DFT results

Q: What does DFT (PBEsol) give for the (11-20) surface of Na3SmBr6 (R-3) (7.4 Å film)?
A: The net moment is 0.50 μB per atom.

Q: What does DFT (r2SCAN) give for Al12CoNi2 (C2/m, no. 12)?
A: The density of states within about 0.4 eV of the Fermi level is 0.355 states/eV per atom.

Task: estimate the DFT (PBEsol) result for Hf3ZrTi2Ag6 (Cmm2).
Answer: energy of formation -0.11 eV per atom

Q: What does optB86b-vdW give for a (0001)-oriented Ni3Ti-type TiPt3 surface (4.5-Å-thick slab)?
A: The computed band gap is 0.00 eV.

Task: estimate the DFT (PBEsol) result for Ta5Se8 (C2/m, no. 12).
Answer: density of states within about 0.4 eV of the Fermi level 0.556 states/eV per atom

Task: estimate the PET-MAD-S 1.6 (machine-learned potential) result for BeZn3Se4 (P-43m, no. 215).
Answer: energy of formation -0.88 eV per atom

Q: What does hybrid DFT (HSE06) give for ScBi3Se4TeS (Cm, no. 8) (remark: doubtful: it includes the strain energy of another functional's geometry)?
A: The energy of mixing from Bi4Se4TeS and Sc4Se4TeS in the C2/m structure is -1.859 meV/atom.

Q: What does HSE06+D3(BJ) give for a 2D sheet of HfTa2Se6 (C2/m, no. 12) (1-layer) (remark: doubtful: it includes the strain energy of another functional's geometry)?
A: The energy of formation is -0.89 eV per atom.

Task: estimate the DFT (r2SCAN) result for a slab model of the (10-10) surface of Ca2Cu3 (ca. 11 Å thick).
Answer: work function 3.12 eV

Q: What does r2SCAN+SOC give for HfIrGe (P63mc)?
A: The density of states within about 0.2 eV of the Fermi level is 0.559 states/eV per atom.

Q: What does DFT (PBEsol) give for a W dopant on a Mo site (WMo) in TaNbMoCr (F-43m, no. 216) (on 1 of 8 sublattice sites)?
A: The density of states within about 0.4 eV of the Fermi level is 0.896 states/eV per atom.

Task: estimate the PBEsol+SOC result for Sc2TiVO6 (R3) (remark: not the ground state).
Answer: largest spin moment on one atom 2.187 μB and largest orbital moment on one atom, in size 0.035 μB

Task: estimate the hybrid DFT (HSE06) result for Ni substituting for Pt (14-fold site) in CaSc2Pt3 (P4/mmm) (1 in 12).
Answer: density of states within about 0.4 eV of the Fermi level 0.437 states/eV per atom

Task: estimate the HSEsol result for Ga substituting for In in Hf3Rh2In3 (P31m) (1 in 18).
Answer: density of states within about 0.4 eV of the Fermi level 0.331 states/eV per atom

Task: estimate the DFT (r2SCAN) result for a Se dopant on a Cu site (SeCu) in chalcopyrite CuInS2 (I-42d, no. 122) (on 1 of 8 sublattice sites).
Answer: lattice constant a 5.524 Å, lattice constant c 11.47 Å, mean distance from the doped site to its 4 nearest neighbours 2.783 Å and change in volume per atom 3.133 %

Task: estimate the DFT (r2SCAN) result for a neutral Ge-on-Sn antisite (site 2 of 3) in Sn3Ge2Si3 (Pmm2) (32-atom cell).
Answer: mean outward shift of the defect site's first shell of neighbours -0.128 Å and largest shift of a host atom 0.136 Å

Task: estimate the DFT (r2SCAN) result for a neutral Sn vacancy in ZrSnTe4 (Imma) (24-atom cell).
Answer: density of states within about 0.4 eV of the Fermi level 0.580 states/eV per atom

Task: estimate the hybrid DFT (HSE06) result for a neutral Se vacancy (site 2 of 3) in Y6AsSe5 (C2/m) (36-atom cell, from the pure elements) (remark: doubtful: it includes the strain energy of another functional's geometry).
Answer: defect formation energy 4.25 eV

Q: What does hybrid DFT (HSE06) give for LaLu2NbO7 (Cmcm, no. 63)?
A: The mean distance from Lu to its 4 nearest neighbours is 2.228 Å.

Q: What does DFT (PBEsol) give for a Ga dopant on a Cu site (GaCu) in stannite Cu2ZnGeTe4 (on 1 of 8 sublattice sites)?
A: The substitution energy is 0.37 eV.

Q: What does r2SCAN+rVV10 give for Co3RhTe4Br4 (R3m)?
A: The bulk modulus is 34 GPa.

Q: What does SevenNet-0 (machine-learned potential) give for CaGa2Al (Pnma) (remark: without LO-TO splitting)?
A: The top optical phonon is 259 cm⁻¹.

Task: estimate the SevenNet-0 (machine-learned potential) result for In2BiSe3S (C2/m, no. 12).
Answer: bulk modulus 45 GPa

Q: What does OFR2 give for Ag2GeS3 (Imm2, no. 44) (remark: doubtful: it includes the strain energy of another functional's geometry)?
A: The energy of formation is -0.25 eV per atom.
Experiment gives Ag2GeS3 (Cmc21) a formation enthalpy of -198 kJ/mol (298 K, EMF).